Computed values

1. ordered Ga0.25Al0.75P (space group No. 215), Cu_{Ga}, atomically ordered alloy, growth limit most favourable to defect formation, copper and gallium chemical potentials of -0.08 and -0.84 eV, respectively, measured from the elements: r2SCAN with HSE06 band edges (remark: not checked against measurements) defect formation energy at the valence band maximum (q = +1) 1.69 eV, defect formation energy at the valence band maximum (q = 0) 1.85 eV, defect formation energy at the valence band maximum (q = -1) 2.65 eV, defect formation energy at the valence band maximum (q = -2) 3.96 eV, E_form (EF at midgap) 1.49 eV
2. initially bare rutile SnO2(110), after replacing 3.1 O per nm² by S, 1.29 nm^2 surface supercell: RPBE//r2SCAN+rVV10 (remark: sensitive to the slab's thickness) vacuum potential energy step change from the unmodified surface, relative to the deep-slab potential -0.19 eV
3. aqueous cleavage of the Si-Si bond of SiH(OSiH3)(SiH3)-SiH3 (a cluster model of silicon's native oxide) by OH⁻ with N(CH3)4⁺, microsolvated by 3 additional H2O, c(preassociated etchant) = 1 mol/L, associative path: ωB97M-V/C-PCM//B3LYP-D4 (remark: this method missed its lab check) Gibbs free energy of the reactant complex relative to the separated reactants at 25 °C 31.0 kJ/mol, Gibbs free energy at 25 °C of adduct intermediate Int1 referenced to the infinitely separated reactants -11.4 kJ/mol, ΔG_TS2 (Si-Si breaking, T = 25 °C, relative to the free reactants) -1.0 kJ/mol, free energy of intermediate 2, with the bond cleaved and a new group on the centre, relative to the isolated reactants at 25 °C -14.8 kJ/mol, relative Gibbs energy of the post-reaction complex (25 °C, separated reactants as zero) -117.7 kJ/mol
4. missing silicon atom with added H near the interface of amorphous SiO2 on amorphous InGaZnO4, z = 1.8 Å into amorphous SiO2, with z = 0 at interface 1: HSE06 (remark: one site in one model; a metastable level; the passivant doesn't stay bonded at the defect; the defect moves or rebonds away from this site; includes a wider rearrangement of the stack; an unsure charge correction; this method missed its lab check) (-2/-3) charge transition level above the a-InGaZnO4 VBM 1.06 eV
5. adsorbate-free Y2O3(111) in the bixbyite structure, surface Y atom (bonded to 5 O, and to O of the adsorbate; 1.0 Å below the adsorbate-free surface's top heavy atom; one of 3 alike) beside reacted HCOOH (split into CHO2 (on Y) and H (on O)), surface coverage 0.52 nm⁻²: r2SCAN+rVV10 (remark: other products may be lower) Y-O bond length (min) 2.19 Å, length of the longest yttrium–oxygen bond 2.34 Å, substrate–adsorbate bond distance d(Y–O) 2.54 Å
6. TiB2 (titanium diboride) (space group No. 191), Ta_{i}: PBEsol on r2SCAN geometries (remark: not checked against measurements; may not be converged with the cell's size; it pushes an atom of Ti off its site) Ta defect formation energy (reference: elemental bulk Ta) 11.33 eV
7. dimerized (100) surface of Si0.5Ge0.5 with (2×1) periodicity and one chlorine atom adsorbed on each dimer atom, Mg atom (in C5H5Mg; bonded to 5 C, and to 2 Cl of the surface) of reacted MgCp2 (turned into C10H10ClMg (with Cl from the slab, on Cl and Si)), surface coverage 0.82 nm⁻²: HSE06 ΔSCF on r2SCAN+rVV10 geometries (remark: its lab check passed, but had no case like this; one random arrangement of the alloy; its calibration, in a metal, may not carry over; other products may be lower) Mg 2p3/2 binding energy (referenced to the vacuum level of the adsorbate-free surface, calibrated to one measured line) 56.34 eV
8. HCOO adsorbed on Mo(110) precovered with 2.3 (EtCp) per nm², 1.75 nm² cell: RPBE//rev-vdW-DF2 (remark: the same calculation in rev-vdW-DF2 missed its lab check on clean surfaces; the clean surface's cell may differ in width) change in adsorption energy relative to the clean surface (positive = weaker binding) 0.48 eV
9. atomic C on Co–Si-terminated CoSi(100) in the presence of 3.4 adsorbed CO per nm², cell cross-section 1.17 nm^2: rev-vdW-DF2 (remark: the surface itself rearranges) nearest surface Si distance from adsorbate C 1.81 Å, nearest surface Co distance from adsorbate C 1.97 Å
10. siloxane-bridged bare quartz SiO2(0001) (α phase), one impact of a neutral 25 eV H atom, incident along the normal, aimed at a point 0.1 Å from the highest Si atom, on a line that passes 1.57 Å from O at the top and 1.51 Å from O 0.1 Å below the top, slab at 0 K, depths below the host's highest atom, negative above it: r2SCAN molecular dynamics (remark: the pseudopotentials make the closest collision's repulsion too low; one trajectory, not a mean) Ek(projectile) at t = 5.8 fs 20.57 eV, Ek(projectile) at t = 6.8 fs 21.85 eV, Ek(projectile) at t = 7.7 fs 22.19 eV, Ek(projectile) at t = 8.7 fs 22.25 eV
11. the reaction MeCpH* → (MeCp)* + H* on Ir(100), MeCpH: 1-methylcyclopentadiene: rev-vdW-DF2 (remark: this method missed its lab check) forward barrier Ea,fwd, referenced to the adsorbed reactant 0.33 eV, transition-state energy referenced to the vapour-phase reactant -2.76 eV
12. Cl stripping from SiCl3OC(CH3)(CHC(CH3)(O))* to SiCl2OC(CH3)(CHC(CH3)(O))* + Cl* on ScSi(010) with Sc/Si termination (axes c < a < b): RPBE//rev-vdW-DF2 (remark: it probably has a faster way to split) transition-state energy referenced to the vapour-phase reactant -1.43 eV